First-principles data

Q: What does hybrid DFT (HSE06) give for Sr2GaOsO6 (space group R-3)?
A: The net magnetization is 0.15 μB/atom.

Task: estimate the r2SCAN+rVV10 result for Bi2Sb (space group P-3m1, No. 164).
Answer: net magnetization 0.00 μB/atom

Q: What does DFT (r2SCAN) give for Ca2NiAg (space group Cmcm, No. 63)?
A: The net magnetization is 0.00 μB/atom.

Q: What does DFT (r2SCAN) give for Y2MgPdO5 (space group P2/c, No. 13)?
A: The net magnetization is 0.00 μB/atom.

Q: What does DFT (r2SCAN) give for CoPd5Te4 (space group C2)?
A: The net magnetization is 0.00 μB/atom.

Task: estimate the DFT (r2SCAN) result for AlPO4 (space group Cm, No. 8).
Answer: net magnetization 0.00 μB/atom

Q: What does DFT (r2SCAN) give for SrY2S4 (space group C2/m)?
A: The net magnetization is 0.00 μB/atom.

Task: estimate the DFT (r2SCAN) result for Al5N4 (space group Cm).
Answer: net magnetization 0.00 μB/atom

Q: What does r2SCAN+rVV10 give for AsTeCl (space group R3m)?
A: The net magnetization is 0.00 μB/atom.

Task: estimate the DFT (r2SCAN) result for Ca3TiO5 (space group P63/mmc).
Answer: net magnetization 0.00 μB/atom

Q: What does DFT (r2SCAN) give for BaFeSn (space group P-1, No. 2) (remark: the magnetic order is undecided)?
A: The net magnetization is 0.91 μB/atom.

Task: estimate the DFT (r2SCAN) result for CaRu2O5 (space group P2_1/c, No. 14).
Answer: net magnetization 0.19 μB/atom

Q: What does DFT (r2SCAN) give for Te2S5 (space group P2_12_12_1, No. 19)?
A: The net magnetization is 0.00 μB/atom.

Q: What does DFT (r2SCAN) give for NaAgF2 (space group P63/mmc)?
A: The net magnetization is 0.00 μB/atom.

Q: What does r2SCAN+U give for CuFeSc2O6 (space group Pbam, No. 55)?
A: The net magnetization is 0.00 μB/atom.

Task: estimate the r2SCAN+U result for SrCo2GeO6 (space group R-3, No. 148).
Answer: net magnetization 0.00 μB/atom